DFT (PBEsol) run on stepped V(110) surface with a single Cu adatom at a close-packed step (remark: the same calculation in r2SCAN+rVV10 missed its lab check on barriers) finished: hopping barrier on the upper terrace = 0.225 eV, hopping barrier along the step's foot = 0.272 eV, barrier for descending the step by a hop, from its upper edge = 0.768 eV, Ehrlich-Schwoebel barrier by a hop (descent saddle less terrace saddle) = 0.692 eV, Ehrlich-Schwoebel barrier by exchange (descent saddle less terrace saddle) = 0.424 eV
DFT (r2SCAN) run on ZrHfO₄ in Pc, Ta–La complex (Ta_Hf–La_Hf), polar orthorhombic phase, alternating Hf/Zr (001) layers, charge state -2 (remark: the ground state's spin is unsure) finished: Bader charge of O (one atom 1.3 Å from the defect's centre) = -1.31 e, Bader charge of O (one atom 1.9 Å from the defect's centre) = -1.32 e, Bader charge of O (one atom 2.4 Å from the defect's centre) = -1.29 e, Bader charge of O (one atom 2.8 Å from the defect's centre) = -1.32 e, Bader charge of O (one atom 2.9 Å from the defect's centre) = -1.33 e, Bader charge of Zr (one atom 2.9 Å from the defect's centre) = 2.42 e
r2SCAN+rVV10 run on Pca2₁ Hf₀.₅Zr₀.₅O₂ with 3.12% Zn on cation sites, compensated by vacancies on 1.56% of O sites, polar-phase (111) in-plane lattice, ε∥ = 0%, this phase in its lowest-energy epitaxial orientation, single quasirandom Zr₁₆Hf₁₅ZnO₆₃ supercell finished: effective coordination number of Zn = 5.0, mean bond length of Zn = 2.084 Å, effective coordination number of Hf = 6.7, mean bond length of Hf = 2.128 Å, effective coordination number of Zr = 6.7, mean bond length of Zr = 2.144 Å
PBEsol on r2SCAN geometries run on hexagonal AlTi₂C in P6₃/mmc, Nb hopping between interstitial positions (remark: not checked against measurements) finished: migration barrier (within the (001) plane) = 0.52 eV, solution energy at the highest saddle (against bulk Nb) = 2.65 eV, energy of the true interstitial above the lowest form, where it takes a host atom's site = 0.23 eV, migration barrier as a true interstitial, never resting on a host atom's site = 0.86 eV
DD-r2SCAN run on α-quartz SiO2 in P3221, Hf on Si's site next to Hf on Si's site, in its lowest form at each charge (remark: the pair may not be bound; not checked against measurements) finished: relaxation volume (charge 0) = 41.7 Å³, slope of the formation energy with tensile biaxial strain in the (001) plane (charge 0) = -184 meV/%, slope of the formation energy with tensile strain under uniaxial stress along [100] (charge 0, minimum over orientations) = -120 meV/%, slope of the formation energy with tensile strain under uniaxial stress along [100] (charge 0, maximum over orientations) = -46 meV/%
ωB97M-V with measured sublimation enthalpies run on reaction Ir(acac)3(g) + 11 HCOOH(g) → Ir(s) + 2 CO2(g) + 24 CO(g) + 43/2 H2(g), acac: acetylacetonate (remark: this method missed its lab check) finished: reaction enthalpy at 298 K = 20.02 eV
rev-vdW-DF2 run on bare Rh(111), ordered monolayer of the thiol C12H10S (R-SH → RS* + ½ H2, R = biphenyl-4-yl), 4.6 molecules per nm², 2 per cell finished: mean number of bonds to the surface = 3 per molecule, mean bond length from the molecule's S to the surface's Rh = 2.30 Å
hybrid DFT (HSE06) run on monoclinic ZrO₂ in P2₁/c, N–Mg complex (N_O–Mg_Zr), charge 0, spin 1/2, on the O site with 3 Zr at a mean 2.09 Å, about C1 symmetry, nucleus: Mg with 6 O at 2.01 to 2.30 Å and 1 N at 2.39 Å, part of the defect, 2.39 Å from the atom with the most spin (remark: the isotropic part lacks core polarization) finished: isotropic ²⁵Mg hyperfine coupling a = 2.90 MHz, axial ²⁵Mg hyperfine coupling b (A∥ = a + 2b) = -0.28 MHz
hybrid DFT (HSE06) run on o-HfO₂ in Pca2₁, Zr–Ti complex (Zr_Hf–Ti_Hf), charge -2, spin 1, about C1 symmetry, nucleus: Hf with 7 O at 2.06 to 2.23 Å, 3.38 Å from the atom with the most spin (remark: the electron may be partly the host's own) finished: net spin on the atom (in its Voronoi cell) = 0.009 electrons, net d spin on the atom (in its PAW sphere) = 0.008 electrons
optB86b-vdW on r2SCAN geometries run on hexagonal VN in P-6m2, vacancy-assisted Rh migration, on the N sublattice, in a pair with one N vacancy (remark: not checked against measurements; may not be converged with the cell's size; the host rearranges differently round the pair and the lone vacancy) finished: solute-vacancy binding energy (positive if they attract) = 1.39 eV
DFT (r2SCAN) run on cubic Si in Fd-3m, Sb substituting for Si at the vacancy-type Frank partial dislocation, Burgers vector 1/3⟨111⟩, line along ⟨110⟩, fault plane (111), core structure: 5/7 ring, with every atom fourfold, one defect per 15.4 Å of line (remark: this method missed its lab check) finished: binding energy to the dislocation (positive if they attract, Fermi level 0.15 eV above the valence band) = 0.49 eV, binding energy to the dislocation (positive if they attract, Fermi level 0.54 eV above the valence band) = 0.49 eV
LAK on r2SCAN geometries run on amorphous ternary oxide containing indium and gallium in a mole ratio of 1 to 2, O atom (neighbours In at 2.06 Å (which has 6 O), In at 2.10 Å (5 O), In at 2.31 Å (6 O); 3.85 Å from the defect) at an O vacancy holding one H (charge 0; as H on metal; the missing O was bonded to 1 In and 2 Ga; nearest metals Ga at 1.8 Å, Ga at 1.9 Å, In at 2.5 Å, In at 3.3 Å and Ga at 3.4 Å) (remark: a learned potential made the glass; this form is never the stable one in HSE06) finished: net s spin on the atom (in its PAW sphere) = 0.005 electrons, net p spin on the atom (in its PAW sphere) = 0.057 electrons